Task: estimate the r²SCAN+rVV10 result for K₆MgBr₈ (space group Fm-3m) (T = 300 K).
Answer: lattice heat conductivity 1.0 W m⁻¹ K⁻¹, phonon thermal conductivity of the isotopically pure crystal 1.0 W m⁻¹ K⁻¹, lattice thermal conductivity including grain-boundary scattering (100 nm grains) 0.91 W m⁻¹ K⁻¹, lattice contribution to the thermal diffusivity 0.91 mm²/s, isochoric heat capacity per unit volume 1.13 MJ/(m³ K) and heat-capacity-weighted phonon–phonon linewidth in per cent of frequency 5.5

Task: estimate the r²SCAN+U result for CaMg₃₀VO₃₂ (space group P4/mmm) (T = 300 K).
Answer: lattice contribution to the thermal conductivity parallel to a 30 W m⁻¹ K⁻¹, b-direction phonon thermal conductivity k_ph 30 W m⁻¹ K⁻¹ and κ_L,c 30 W m⁻¹ K⁻¹

Task: estimate the r2SCAN result for Ba₂SrTeO₆ (space group C2/m) (T = 300 K).
Answer: lattice contribution to the thermal conductivity parallel to a 1.0 W m⁻¹ K⁻¹, b-direction phonon thermal conductivity k_ph 0.99 W m⁻¹ K⁻¹ and κ_L,c 1.0 W m⁻¹ K⁻¹

Task: estimate the r²SCAN+rVV10 result for CdI2-type hafnium diselenide (T = 600 K).
Answer: lattice heat conductivity 4.0 W m⁻¹ K⁻¹, phonon thermal conductivity of the isotopically pure crystal 4.0 W m⁻¹ K⁻¹, lattice thermal conductivity including grain-boundary scattering (100 nm grains) 2.6 W m⁻¹ K⁻¹, lattice contribution to the thermal diffusivity 2.4 mm²/s, isochoric heat capacity per unit volume 1.62 MJ/(m³ K) and heat-capacity-weighted phonon–phonon linewidth in per cent of frequency 5.9